Computed values

* AgAu5Pd2 (Pbam, orthorhombic), substitutional cadmium impurity at the gold site (Cd_Au) (site 1 of 3), 1/20 substitution: AM05 DOS near EF (about ±0.4 eV) 0.348 states/eV per atom
* Mg3Y3CuSi2 (P-62m), (10-10) surface, 18.5 Å film: HSE06 hybrid DFT work function 2.98 eV
* Al7InP4As4 (Pm, monoclinic), substitutional tellurium impurity at the phosphorus site (Te_P) (site 2 of 4), 1/16 substitution: HSE06 hybrid DFT calculated widest DOS gap near the Fermi level EF 2.190 eV, calculated E_gap (HOMO-LUMO) 0.000 eV
* Mn5MgO8 (I-4m2, tetragonal): r2SCAN meta-GGA (remark: not the ground state) calculated widest DOS gap near the Fermi level EF 0.600 eV, calculated E_gap (HOMO-LUMO) 0.600 eV